Computed values

| crystal | symmetry | theory | result |
|---|---|---|---|
| cubic AsBa3Cl3 | Pm-3m | r²SCAN+rVV10 | shortest Ba–As bond length 3.21 Å; shortest Ba–Cl bond length 3.21 Å |
| monoclinic Ag2As2HfO6 | C2/m | r²SCAN | shortest As–O bond length 1.69 Å; shortest Hf–O bond length 2.03 Å; shortest Ag–O bond length 2.33 Å |
| orthorhombic Bi2O7TaY | Imma | r²SCAN | shortest Ta–O bond length 1.93 Å; shortest Y–O bond length 2.24 Å; shortest Bi–O bond length 2.30 Å |
| tetragonal Cl7Cs3Ru | P4/mbm | r²SCAN+rVV10 | shortest Ru–Cl bond length 2.33 Å; shortest Cs–Cl bond length 3.42 Å |
| orthorhombic Cu2FePd6 | Fmmm | r²SCAN | shortest Pd–Cu bond length 2.58 Å; shortest Fe–Pd bond length 2.59 Å |
| orthorhombic Cd2GePbRb4 | Amm2 | r²SCAN | shortest Cd–Ge bond length 2.61 Å; shortest Cd–Pb bond length 2.84 Å; nearest-neighbour Rb–Rb distance 3.76 Å; shortest Rb–Ge bond length 3.81 Å |
| triclinic O7Si2Sn2 | P-1 | r²SCAN | shortest Si–O bond length 1.60 Å; shortest Sn–O bond length 1.98 Å |
| Y4ZnInO | Cmcm | r²SCAN | shortest Y–O bond length 2.31 Å; shortest Y–Zn bond length 2.98 Å; shortest Y–In bond length 3.06 Å |
| Lu2TiO5 | Pnma | r²SCAN | shortest Ti–O bond length 1.86 Å; shortest Lu–O bond length 2.12 Å |
| orthorhombic CoF8GaLi2 | Cmmm | r²SCAN+U | shortest Co–F bond length 1.82 Å; shortest Ga–F bond length 1.84 Å; shortest Li–F bond length 1.96 Å |
| Ba5PdSe4 | I4/mmm | r²SCAN+rVV10 | shortest Ba–Pd bond length 3.24 Å; shortest Ba–Se bond length 3.28 Å |
| monoclinic C2S3Sc6Se | C2/m | r²SCAN | shortest Sc–C bond length 2.26 Å; shortest Sc–S bond length 2.50 Å; shortest Sc–Se bond length 2.64 Å |
| TiTa2Ir | Ama2 | r²SCAN | shortest Ti–Ta bond length 2.53 Å; nearest-neighbour Ta–Ta distance 2.56 Å; shortest Ta–Ir bond length 2.83 Å |
| trigonal Mn2O9Sr3Ti | P-3m1 | r²SCAN+U | shortest Mn–O bond length 1.89 Å; shortest Ti–O bond length 1.95 Å; shortest Sr–O bond length 2.68 Å |
| triclinic Mn5O24P6Sn | P1 | r²SCAN+U | shortest P–O bond length 1.49 Å; shortest Mn–O bond length 1.85 Å; shortest Sn–O bond length 1.99 Å |
| rhombohedral PSe3Te4Y8 | R-3m | r²SCAN+rVV10 | shortest Y–P bond length 2.74 Å; shortest Y–Se bond length 2.84 Å; shortest Y–Te bond length 3.09 Å |
| monoclinic HKO8P2Zr | P2/c | r²SCAN | shortest H–O bond length 1.04 Å; shortest P–O bond length 1.52 Å; shortest Zr–O bond length 2.03 Å; shortest K–O bond length 2.78 Å |
| monoclinic Ca2Cl8PbSr | P2/m | r²SCAN+rVV10 | shortest Ca–Cl bond length 2.72 Å; shortest Sr–Cl bond length 2.86 Å; shortest Pb–Cl bond length 2.87 Å |
| orthorhombic CGeY3 | Cmcm | r²SCAN | shortest Y–C bond length 2.50 Å; shortest Y–Ge bond length 2.99 Å |
| La3PS2 | P-3m1 | r²SCAN+rVV10 | shortest La–S bond length 2.94 Å; shortest La–P bond length 2.95 Å |
| orthorhombic Co3RuZr4 | Pmmm | r²SCAN | shortest Zr–Co bond length 2.77 Å; shortest Zr–Ru bond length 2.79 Å |
| RbAgSe | P-6m2 | r²SCAN+rVV10 | shortest Ag–Se bond length 2.61 Å; shortest Rb–Ag bond length 3.58 Å |
| tetragonal Au12La | I4/mmm | r²SCAN | nearest-neighbour Au–Au distance 2.77 Å; shortest La–Au bond length 3.27 Å |
| orthorhombic La5Mg3 | Cmmm | r²SCAN | shortest La–Mg bond length 3.38 Å; nearest-neighbour La–La distance 3.50 Å |